DFT results

crystal; case; theory; remark; net spin on all the Hf atoms [electrons]; net spin on all the O atoms [electrons]; net spin on all the Si atoms [electrons]
ferroelectric orthorhombic hafnium dioxide; silicon incorporated on the hafnium sublattice, charge state +1, total spin 1/2, approximate point group C1; DD-PBE0 on HSE06 geometries; the electron may be partly the host's own; -0.01; 1.02; -0.01